First-principles data

Task: estimate the DFT-PBEsol result for Zr substituting for Sr (site 1 of 2) in Sr2CuGa [R3m] (1 in 14).
Answer: density of states within about 0.4 eV of the Fermi level 0.832 states/eV per atom

Task: estimate the DFT-PBEsol result for monoclinic Mg₂Zr₆Co₃Ru₅ [Pm, #6].
Answer: density of states within about 0.4 eV of the Fermi level 0.406 states/eV per atom and energy of mixing from MgZr3Ru4 and MgZr3Co4 in the R-3m structure -12.33 meV/atom

Q: What does OFR2 give for a neutral Hf vacancy (site 2 of 3) in Hf3Nb4C2N5 [Cm] (42-atom cell)?
A: The density of states within about 0.4 eV of the Fermi level is 0.313 states/eV per atom.

Q: What does mBEEF give for a neutral Zn-site vacancy (V_Zn) (next to 4 Sc and 4 Zr) in tetragonal ScZr₂Zn₃ [P4/mmm, #123] (calculated in a cell of 24 atoms)?
A: The density of states within about 0.4 eV of the Fermi level is 0.797 states/eV per atom.

Q: What does DFT-PBEsol give for a neutral N-site vacancy (V_N) (site 1 of 3) in trigonal Al₄N₃P [P3m1, #156] (calculated in a cell of 32 atoms)?
A: The density of states within about 0.4 eV of the Fermi level is 0.143 states/eV per atom.

Q: What does MS0 give for tetragonal Cu₂VS₄ [P-42m, #111]?
A: The density of states within about 0.4 eV of the Fermi level is 0.630 states/eV per atom.

Task: estimate the DFT-PBEsol result for trigonal diiron silicide [P-3m1, #164].
Answer: density of states within about 0.4 eV of the Fermi level 0.672 states/eV per atom, spin polarisation near the Fermi level 22.56 % and largest spin moment on one atom 2.553 μB

Q: What does DFT (LDA) give for Ga at the Ag position (Ga_Ag) in φ-AgIn₂ [I4/mcm, #140] (site fraction 1/8)?
A: The density of states within about 0.4 eV of the Fermi level is 0.376 states/eV per atom.

Task: estimate the HSE12s result for a neutral Ru-site vacancy (V_Ru) (site 2 of 2) in orthorhombic Zr₂Ru₃PdSi₃ [Amm2, #38] (calculated in a cell of 36 atoms).
Answer: density of states within about 0.4 eV of the Fermi level 0.371 states/eV per atom

Q: What does DFT-r2SCAN give for W substituting for Fe in L10 NiFe [P4/mmm] (1 in 16)?
A: The density of states within about 0.4 eV of the Fermi level is 0.602 states/eV per atom, the spin polarisation near the Fermi level is -45.38 %, the net spin moment of the cell is 51.41 μB and the largest spin moment on one atom is 3.052 μB.

Q: What does DFT-PBEsol give for Re4Al11 [P-1]?
A: The density of states within about 0.4 eV of the Fermi level is 0.223 states/eV per atom.

Q: What does OFR2 give for orthorhombic Hf₃InN [Cmcm, #63]?
A: The density of states within about 0.4 eV of the Fermi level is 0.495 states/eV per atom.